Calculated properties

TASK run on ordered Ba0.75Sr0.25O in Cmmm finished: orientationally averaged effective hole mass (harmonic average) = 0.974 m0
vdW-DF2 run on Ba4Na4SeS3F4 in I4mm (remark: doubtful) finished: orientationally averaged effective hole mass (harmonic average) = 1.193 m0
SCAN+rVV10 run on CaAgAuSiS4 in C2 finished: orientationally averaged effective hole mass (harmonic average) = 0.445 m0, median optical excitation energy = 5.870 eV
optB88-vdW run on Tl2ReCl2Br4 in C2/m (remark: not the ground state; doubtful) finished: orientationally averaged effective hole mass (harmonic average) = 2.126 m0
rVV10 run on WSTe in R3m, 2D form, thickness 1 layer finished: orientationally averaged effective hole mass (harmonic average) = 3.631 m0
r2SCAN meta-GGA run on GeSiO4 in Pmmm finished: orientationally averaged effective hole mass (harmonic average) = 1.307 m0
GGA-PBEsol run on KGeTe3 in P-1 (remark: doubtful) finished: orientationally averaged effective hole mass (harmonic average) = 0.743 m0
DFT-LDA run on ordered BeZnTe0.5S1.5 in Cm finished: orientationally averaged effective hole mass (harmonic average) = 0.335 m0
MS2 run on ordered Al2SiSe0.5S0.5 in I-4 finished: orientationally averaged effective hole mass (harmonic average) = 0.644 m0
GGA-PBEsol run on KBr2 in C2/m (remark: doubtful) finished: orientationally averaged effective hole mass (harmonic average) = 2.830 m0
r2SCAN meta-GGA run on ordered KI0.5Br1.5 in C2/m (remark: doubtful) finished: orientationally averaged effective hole mass (harmonic average) = 3.065 m0
EV93 run on CsRbAuP (cesium rubidium gold phosphide) in Ama2 finished: orientationally averaged effective hole mass (harmonic average) = 1.462 m0
r2SCAN+D3(BJ) run on La2GeI2 in R-3m (remark: doubtful) finished: orientationally averaged effective hole mass (harmonic average) = 0.597 m0
r2SCAN+D3(BJ) run on KSnFI2 in P21/m, 2D form, 2-layer-thick film finished: orientationally averaged effective hole mass (harmonic average) = 0.845 m0
r2SCAN meta-GGA run on NaCaClBr2 in Cmcm finished: orientationally averaged effective hole mass (harmonic average) = 1.423 m0
EV93 run on ordered AlTeCl0.5I0.5 in P1 finished: orientationally averaged effective hole mass (harmonic average) = 0.771 m0
r2SCAN meta-GGA run on ordered Ba0.5Ca0.5As in P-62m (remark: doubtful: the gap is so narrow that the bands may be inverted) finished: orientationally averaged effective hole mass (harmonic average) = 0.658 m0
GGA-PBEsol run on BaMgSe2O8 in R-3 (remark: doubtful) finished: orientationally averaged effective hole mass (harmonic average) = 2.691 m0
DFT-LDA run on Al2NP in Pmc21 finished: orientationally averaged effective hole mass (harmonic average) = 0.440 m0
PBEsol+D3 run on HgPF6Br in P1, 2D form, thickness 1 layer (remark: doubtful) finished: orientationally averaged effective hole mass (harmonic average) = 1.393 m0
HSE06 hybrid DFT run on MgSn4Te5 (magnesium tin telluride) in R-3m (remark: doubtful: the gap is so narrow that the bands may be inverted) finished: orientationally averaged effective hole mass (harmonic average) = 0.068 m0
r2SCAN meta-GGA run on Sr2Ag2ZrSe4S in Cm finished: orientationally averaged effective hole mass (harmonic average) = 0.425 m0, Sr2Ag2ZrS5–Sr2Ag2ZrSe5 mixing energy (C2/m endmembers as reference) = 3.490 meV atom⁻¹
HSE06+D3(BJ) run on SeS3 in P1 finished: orientationally averaged effective hole mass (harmonic average) = 0.368 m0
r2SCAN meta-GGA run on Mg2AuGaSe4 (magnesium gold gallium selenide) in I-42m (remark: doubtful) finished: orientationally averaged effective hole mass (harmonic average) = 0.566 m0